{"compound": "Pb2MgSnSe4", "space_group": "#10", "system": "+1.5% uniaxial strain parallel to [010]", "method": "DFT (PBEsol)", "cell volume per atom [A^3/atom]": 26.0}
{"compound": "Cd6SSeTe4", "space_group": "#156", "method": "r2SCAN meta-GGA", "cell volume per atom [A^3/atom]": 32.4}